First-principles data

amorphous InGaZnO4, Zn atom (bonded to 4 O at 1.90 to 2.19 Å), defect-free, quenched sample 2 by HSE06 on r²SCAN geometries (remark: such values missed their lab check; a learned potential made the glass) => ⁶⁷Zn NQCC (C_Q) -33.2 MHz